DFT results

rVV10 predicts that Sn$_{4}$Si$_{4}$Te$_{9}$S$_{3}$ (P1) (remark: doubtful: the result may have an error that comes from the set-up or the analysis) has a Si-site bond distance averaged over the first neighbor shell of 2.386 Å.